Computed values

orthorhombic francium manganese indium fluoride FrMnInF6 (Imma) / r2SCAN+U shifted to the HSE06 gap / onset of direct absorption at 1 per μm 4.13 eV / calculated onset above band gap 0.72 eV / onset of direct absorption at 10 per μm 7.72 eV / direct absorption at 589 nm 0.00 per μm / efficiency of an ideal solar cell 0.5 μm thick by direct absorption 0.2 %